DFT results

the discandium carbide (0001) surface (#166) was studied in DFT-r2SCAN, where its surface energy equals 1.08 J/m².